First-principles data

sanmartinite (zinc tungstate), +1.5% uniaxial strain along [100], other dimensions held
functional: PBEsol
lowest optical phonon at the zone centre (negative if imaginary): 87.26 cm⁻¹
mean electronic relative permittivity: 5.413
long-wavelength refractive index (mean over directions): 2.327
measured: unstrained ZnWO4 (P2/c): refractive index 2.19 (single crystal, at 633 nm)